DFT results

When LaFe2P2 (I4/mmm, tetragonal) (at 6 GPa) is calculated with WC, the density of states within about 0.2 eV of the Fermi level is 0.684 states/eV per atom.
When CGe6Si (P3m1, trigonal) is calculated with DFT-PBEsol, the density of states within about 0.2 eV of the Fermi level is 0.127 states/eV per atom.